Computed values

## BaSrGe2O6 [P4/mmm]
PBE results
remark: without LO-TO splitting
highest-frequency Γ mode without LO–TO splitting: 633 cm-1